{"compound": "VCaAs2O8", "space_group": "C2/m", "method": "MACE-MPA-0 (machine-learned potential)", "remark": "without LO-TO splitting", "ω_max(Γ) [cm-1]": 876}